demicheleite-(I) (BiSI), neutral bismuth-site vacancy, 24-atom cell, chemical potentials of the pure elements / DFT-PBEsol / E_f: 2.99 eV